LDA predicts that SnSi4Ge5 (I-4, tetragonal) has a cell parameter a of 8.864 Å and a cell parameter along the c axis of 5.615 Å.
r2SCAN gives Au substituting for Al in HfAl2 (Fd-3m) (3.12% Au) an average DOS within approximately ±0.4 eV of the Fermi level of 0.328 states/eV per atom.
PBEsol+SOC predicts that hexagonal close-packed Ru has an average DOS within approximately ±0.2 eV of the Fermi level of 0.814 states/eV per atom and an average electron speed at the Fermi level of 6.634 10⁵ m/s.
PBEsol predicts that Ga3As2Sb (Imm2, orthorhombic) has an atomic volume of 25 Å³ per atom.